DFT results

With harmonic transition-state theory on RPBE//rev-vdW-DF2, we obtain for the dissociation RuO(Me-amd)* → RuO* + Me-amd* on the Ru(10-11) surface (Me-amd: N,N'-dimethylacetamidinate) a log10 of the forward rate constant in s⁻¹ (200 °C) of 13.0, a log10 of the forward rate constant in s⁻¹ (300 °C) of 13.1, a log10 of the forward rate constant in s⁻¹ (400 °C) of 13.1 and a log10 of the backward rate constant in s⁻¹ (300 °C, per site at unit coverages) of 10.9.
Calculations on the reaction CH2CH* → CH2C* + H* on Al-terminated Al3Ti(110) with harmonic transition-state theory on RPBE//rev-vdW-DF2 yield a log10 of the forward rate constant in s⁻¹ (200 °C) of 9.9, a log10 of the forward rate constant in s⁻¹ (300 °C) of 10.5, a log10 of the forward rate constant in s⁻¹ (400 °C) of 10.9 and a log10 of the backward rate constant in s⁻¹ (300 °C, per site at unit coverages) of 10.6.